Simulation summary

C16H13NO3S2 in P21 / r²SCAN+rVV10 / heat of formation -0.13 eV/atom
Fe<sub>2</sub>MnSb in Fm-3m, #225 / r2SCAN / heat of formation 0.17 eV/atom
LaAg2Au4 in I4/mmm / r2SCAN / heat of formation -0.47 eV/atom
Y<sub>5</sub>Mn<sub>2</sub>Te<sub>2</sub> in Cmcm, #63 / r²SCAN+rVV10 / heat of formation -0.73 eV/atom
Tl<sub>3</sub>CeY<sub>2</sub>Se<sub>6</sub> in C2/m, #12 / r²SCAN+rVV10 / heat of formation -1.59 eV/atom
CaNiRuO<sub>6</sub> in C2, #5 / r²SCAN+U / heat of formation -1.47 eV/atom
Ba2InBiP in P21/m / r²SCAN+rVV10 / heat of formation -0.94 eV/atom
Pd2RhO4 in C2/m / r2SCAN / heat of formation -0.64 eV/atom
PuAgZnAs<sub>2</sub> in P3m1, #156 / r2SCAN / heat of formation -0.65 eV/atom
CuNi(SO<sub>4</sub>)<sub>2</sub> in P2<sub>1</sub>/c, #14 / r²SCAN+U / heat of formation -1.43 eV/atom
Fr<sub>2</sub>TiS<sub>3</sub> in Cmcm, #63 / r²SCAN+rVV10 / heat of formation -1.61 eV/atom
Y<sub>5</sub>AgS<sub>4</sub> in C2/m, #12 / r2SCAN / heat of formation -1.84 eV/atom